Simulation summary

Crystal, Space group, System, Method, Remark, E_surf [J/m2], experimental value
TaP, I41md, "(110) surface, 5.9 Å film", PET-OMAD-S (machine-learned potential), -, 2.57, -
rutile TiO2(001) surface, -, 8.8 Å film, Buckingham (force field), -, 2.39, "TiO2 (rutile, P42/mnm): mean surface energy 2.2 J/m² (surface enthalpy)"
Ag2CoSn, P4/nmm, "(100) surface, 4.1 Å film", DFT-PBEsol, -, 1.23, -
Ga3AlAs4(010) surface, "Cm, monoclinic", 9.9 Å film, DFT (LDA), -, 0.74, -
ScTaRu2(110) surface, "Fm-3m, cubic", 8.9 Å film, r2SCAN+SOC, doubtful: it includes the strain energy of another functional's geometry, 2.52, -
Ge2BiSbTe5, Cm, "(010) surface, 6.2 Å film", DFT-PBE, -, 0.08, -
TiW(100) surface, "Cmmm, orthorhombic", 9.4 Å film, DFT-PBE, doubtful: it includes the strain energy of another functional's geometry, 2.67, -
InGa2PSb2(010) surface, "Imm2, orthorhombic", 8.6 Å film, DFT-PBEsol, -, 0.58, -